AgV$_{4}$S$_{8}$ (F$\bar{4}$3m) by r2SCAN meta-GGA -> interband ε2 (0.5 eV) 8.7, interband ε2 (0.75 eV) 19, interband ε2 (1 eV) 8.7, interband ε2 (1.25 eV) 16, interband ε2 (1.5 eV) 12, interband ε2 (2 eV) 9.9
BaZnPb (P6$_{3}$/mmc) by r2SCAN meta-GGA -> interband ε2 (0.5 eV) 14, interband ε2 (0.75 eV) 14, interband ε2 (1 eV) 18, interband ε2 (1.25 eV) 33, interband ε2 (1.5 eV) 30, interband ε2 (2 eV) 12
Ca$_{3}$Zn$_{2}$Ga$_{9}$ (Immm) by r2SCAN meta-GGA -> interband ε2 (0.5 eV) 93, interband ε2 (0.75 eV) 53, interband ε2 (1 eV) 38, interband ε2 (1.25 eV) 26, interband ε2 (1.5 eV) 25, interband ε2 (2 eV) 31
La2RhIn (Pnma) by r2SCAN meta-GGA -> interband ε2 (3 eV) 13, interband ε2 (5 eV) 8.3
HfZr$_{2}$NiAg$_{2}$Al$_{3}$ (Amm2) by r2SCAN meta-GGA -> interband ε2 (0.5 eV) 60, interband ε2 (0.75 eV) 56, interband ε2 (1 eV) 51, interband ε2 (1.25 eV) 32, interband ε2 (1.5 eV) 24, interband ε2 (2 eV) 20
YPd$_{2}$Al (P6$_{3}$/mmc) by r2SCAN meta-GGA -> interband ε2 (0.5 eV) 102, interband ε2 (0.75 eV) 38, interband ε2 (1 eV) 20, interband ε2 (1.25 eV) 13, interband ε2 (1.5 eV) 12, interband ε2 (2 eV) 7.3
PbBi2O6 (P42/mnm) by r2SCAN meta-GGA -> interband ε2 (0.5 eV) 35, interband ε2 (0.75 eV) 5.3, interband ε2 (1 eV) 1.8, interband ε2 (1.25 eV) 2.3, interband ε2 (1.5 eV) 3.4, interband ε2 (2 eV) 2.3
MgTi$_{3}$Ir$_{4}$ (R$\bar{3}$m) by r2SCAN meta-GGA -> interband ε2 (0.5 eV) 52, interband ε2 (0.75 eV) 29, interband ε2 (1 eV) 24, interband ε2 (1.25 eV) 21, interband ε2 (1.5 eV) 28, interband ε2 (2 eV) 20
BaMg$_{3}$ (Cmcm) by r2SCAN meta-GGA -> interband ε2 (3 eV) 4.1, interband ε2 (5 eV) 1.7
PdAg$_{4}$Zn$_{15}$ (P4/mmm) by r2SCAN meta-GGA -> interband ε2 (3 eV) 8.9, interband ε2 (5 eV) 3.4
Sr$_{3}$Zn$_{4}$Ga$_{4}$ (Immm) by r2SCAN meta-GGA -> interband ε2 (3 eV) 10, interband ε2 (5 eV) 5.1
Cu$_{5}$AuAl$_{2}$ (Pbam) by r2SCAN meta-GGA -> interband ε2 (3 eV) 12, interband ε2 (5 eV) 6.2
indium monotelluride (P6$_{3}$/mmc) by r2SCAN+rVV10 -> interband ε2 (3 eV) 22, interband ε2 (5 eV) 7.8
PrMg$_{12}$ (I4/mmm) by r2SCAN meta-GGA -> interband ε2 (0.5 eV) 88, interband ε2 (0.75 eV) 64, interband ε2 (1 eV) 50, interband ε2 (1.25 eV) 52, interband ε2 (1.5 eV) 47, interband ε2 (2 eV) 23
Sr$_{2}$Ag$_{2}$BiAs (P$\bar{6}$m2) by r2SCAN+rVV10 -> interband ε2 (3 eV) 14, interband ε2 (5 eV) 6.1
Sc2FeCuC (P4/mmm) by r2SCAN meta-GGA -> interband ε2 (3 eV) 9.6, interband ε2 (5 eV) 7.2